DFT results

compound, symmetry, functional, electronic DOS in a window of about ±0.2 eV centered on the Fermi energy [states/eV per atom]
hexagonal Mo3Ru5 intermetallic, "P-6m2, hexagonal", r2SCAN+D3(BJ), 0.868